HSE06 ΔSCF gives an added Y atom (bonded to 7 O at 2.06 to 2.74 Å; 1.0 Å into the monoclinic HfO2 from the interface) at Y on Hf's site (charge +1; 1.0 Å into the monoclinic HfO2 from the interface) in a stack of amorphous SiO2 with a monoclinic HfO2(001) overlayer (remark: atoms' shifts narrowly missed their lab check; one small model of the interface; not converged with the cell's size) a difference of the Y 3d binding energy from that of gaseous YF3 (the solid's counted from the valence band maximum of monoclinic HfO2, and the gas's from the vacuum level) of -11.18 eV.